{"formula": "InGaZnO4 in the amorphous state", "case": "reaction In-O + H2S → In-SH + H-O of one molecule with one In-O bond, at one 2.23 Å bond picked for a low transition state, with the attacked In bonded to 6 O, and the leaving O to 1 Ga, 2 Zn and 1 In at angles of 95°, 123° and 126° to the bond, before the molecule comes", "xc": "r2SCAN+rVV10", "remark": "a learned potential made the glass", "Bader effective charge of the In being attacked [e]": 1.93, "Bader effective charge of the departing O atom [e]": -1.30}
{"formula": "HfSiO4", "sg": "I41/amd", "case": "Al on Si's site next to Ti on Hf's site, charge -1, atom: Al with 4 O at 1.72 to 1.75 Å, part of the defect", "xc": "PBEsol ΔSCF on r2SCAN geometries", "remark": "such values missed their lab check, which had only other elements", "Al 2p BE shift referenced to the aluminum-on-silicon defect with charge -1 [eV]": 0.17}
{"formula": "zircon (O4SiZr)", "case": "F_O–N_O, charge +1, spin 1/2, about Cs symmetry, nucleus: Si with 3 O at 1.62 to 1.63 Å and 1 N at 1.74 Å, 1.74 Å from the atom with the most spin", "xc": "DD-PBE0 on HSE06 geometries", "local spin population from Voronoi analysis [electrons]": 0.014}
{"formula": "aqueous cleavage of the Ti-N bond of Ti(NH2)3-NHTi(NH2)3 (a cluster model of a nitrogen-rich nitride of Ti) by acid hydrolysis with H3O⁺", "case": "3 further explicit waters, etchant at 1 mol/L, hydrolysis", "xc": "ωB97M-V/SMD//B3LYP-D4", "remark": "this method missed its lab check; includes the metal's uptake of water; the metal may hold too few waters; forms with a further bridge, which can be much lower, were left out", "G(reactant complex) − G(separated reactants) at 25 °C [kJ/mol]": -510.0, "G(TS) − ΣG(isolated reactants) for Ti–N bond cleavage at 25 °C [kJ/mol]": -460.7, "Gibbs free energy change from the separated reactants to the product complex at 25 °C [kJ/mol]": -501.1}
{"formula": "cubic Si", "sg": "Fd-3m, no. 227", "case": "Pt_Si at the vacancy-type Frank partial, Burgers vector 1/3⟨111⟩, line along ⟨110⟩, fault plane (111), core structure: 5/7 ring, with every atom fourfold, one defect per 15.4 Å of line", "xc": "r2SCAN meta-GGA", "remark": "this method missed its lab check", "Eb to the dislocation (q = 0, Eb > 0 attractive) [eV]": 1.60, "Eb to the dislocation (q = -1, Eb > 0 attractive) [eV]": 1.77}
{"formula": "antiferrodistortive O3SrTi", "case": "point defect Ir_Ti, charge 0, spin 1/2, about C1 symmetry, nucleus: O with 1 Ti at 1.94 Å, 1 Ir at 1.97 Å and 2 Sr at 2.67 to 2.70 Å, 1.97 Å from the atom with the most spin, mean of 2 alike", "xc": "HSE06 hybrid DFT", "remark": "some of the distortion may be the host's own", "isotropic ¹⁷O hyperfine constant A_iso [MHz]": -3.94, "A_dip(¹⁷O) (A∥ = A_iso + 2A_dip) [MHz]": -11.3, "¹⁷O nuclear quadrupole coupling e²Qq/h [MHz]": -4.85, "asymmetry parameter of the electric-field-gradient (EFG) tensor": 0.39, "local spin population from Voronoi analysis [electrons]": 0.071, "l = 0 projected spin population in the atom's PAW sphere [electrons]": 0.001}
{"formula": "orthorhombic molybdenum carbide (Mo2C)", "sg": "Pbcn, no. 60", "case": "oxygen interstitial migration, in the fastest direction, along [001], under 1 bar each of H2O and H2, as if the solution stayed dilute and no compound formed", "xc": "r2SCAN + harmonic transition-state theory", "remark": "not checked against measurements; the lowest interstitial has a host atom off its site, which may take a high barrier to reach; in the undisturbed crystal it would dissolve less, bind to vacancies more strongly and perhaps move faster; reaching this path from the most stable site may cost more", "log10 permeability in atoms/(m·s) at 100 °C": -16.4, "log10 permeability in atoms/(m·s) at 400 °C": -0.3, "log10 permeability in atoms/(m·s) at 800 °C": 7.4}
{"formula": "amorphous Ga-Zn oxide (Ga:Zn = 1:1)", "case": "O atom (of a hydroxyl; neighbours Ga at 1.89 Å (which has 4 O), Ga at 1.92 Å (4 O); H at 0.982 Å; 0.98 Å from the defect) at interstitial H (charge +1; as a hydroxyl; nearest metals Ga at 2.4 Å, Ga at 2.5 Å, Ga at 2.6 Å, Zn at 2.9 Å and Zn at 3.1 Å)", "xc": "HSE06 on r2SCAN geometries", "remark": "such values missed their lab check; a learned potential made the glass; includes a lasting rearrangement of the glass", "¹⁷O quadrupolar coupling constant C_Q [MHz]": 7.35, "EFG tensor asymmetry": 0.67}
{"formula": "zinc-blende GaAs", "sg": "F-43m", "case": "As on Ga's site next to interstitial H, charge 0, spin 1/2, about C3v symmetry, nucleus: As with 3 Ga at 2.43 Å, 4.06 Å from the atom with the most spin", "xc": "DD-PBE0 on HSE06 geometries", "remark": "this charge is never the stable one", "local spin population from Voronoi analysis [electrons]": 0.072}
{"formula": "cubic Ta", "sg": "Im-3m, no. 229", "case": "S_i at the ⟨100⟩ edge dislocation, Burgers vector ⟨100⟩, line along ⟨011⟩, glide plane (011), one defect per 9.3 Å of line", "xc": "DFT (PBEsol)", "nearest-neighbor distance of S at the dislocation core [angstrom]": 2.46, "Löwdin Q(S), core site [e]": 0.12, "separation between the most favourable binding site and the centre of the dislocation core [angstrom]": 1.2, "percentage excess in Voronoi volume at its preferred site in the pristine core [%]": 12.6}
{"formula": "[Pt(NO3)(OH)(H2O)2] in aqueous solution", "case": "square planar, singlet, ligand bound by 1 O; ligand, in any protonation state: nitrate", "xc": "B3LYP-D4/C-PCM with no outer waters", "harmonic wavenumber of the highest-frequency mode [1/cm]": 3777}
{"formula": "aluminum nitride (AlN)", "case": "point defect Ru_Al, charge 0, spin 1/2, about C1 symmetry, nucleus: Ru with 4 N at 2.01 to 2.10 Å, part of the defect and with the most spin", "xc": "DD-PBE0 on HSE06 geometries", "remark": "transition-metal guests' couplings missed their lab check; the orbital term is left out, and may be large", "¹⁰¹Ru isotropic hyperfine constant [MHz]": 54.7, "axial component b of the ¹⁰¹Ru hyperfine tensor (A∥ = A_iso + 2b) [MHz]": 28.3}
{"formula": "hexagonal CSi", "sg": "P6_3mc, no. 186", "case": "Na interstitial at a 3SSF(5,3) on (0001), 4H polytype, Zhdanov numbers counted towards the Si face, charge +1", "xc": "PBEsol on rescaled r2SCAN geometries (VASP)", "remark": "not checked against measurements; uncertain by about 0.01 eV from the potential step across the fault", "fault segregation energy, minimum-energy site near the middle of the polar fault, negative for attraction, relative to the guest's lower-energy side [eV]": 0.189}
{"formula": "a single V adatom on Cu(110)", "xc": "transition-state theory on RPBE with r2SCAN+rVV10's prefactor", "remark": "the same calculation in r2SCAN+rVV10 missed its lab check on barriers; the adatom is metastable, as it's lower once it enters or rearranges the surface", "Γ_hop per path in the second easiest direction at 25 °C [s⁻¹]": 2.9e-10, "Γ_hop per path in the second easiest direction at 100 °C [s⁻¹]": 8.5e-06, "Γ_hop per path in the second easiest direction at 250 °C [s⁻¹]": 1.0, "Γ_hop per path in the second easiest direction at 400 °C [s⁻¹]": 680}
{"formula": "cubic calcium fluoride (CaF2)", "sg": "Fm-3m, no. 225", "case": "point defect Re_Ca", "xc": "r2SCAN with HSE06 band edges", "remark": "a further charge may be stable; the carriers may be the host's own; a charge may not be stable", "maximum stable charge state, q_max [e]": 4}
{"formula": "the aqueous cleavage of the Si-N bond of SiF3-NHCH3 (a cluster model of SiCN) by HF with H3O⁺", "case": "3 further explicit waters, etchant at 1 mol/L, its parts already together, associative path", "xc": "PBE0-D3(BJ)/SMD//B3LYP-D4", "remark": "this method missed its lab check; no saddle was found, so a constrained structure stands in for it; in ωB97M-V/SMD it lies below a neighboring minimum, so is no barrier from that side", "free energy of the Si–O bond-forming transition state TS1 relative to the isolated reactants at 25 °C [kJ/mol]": 34.6}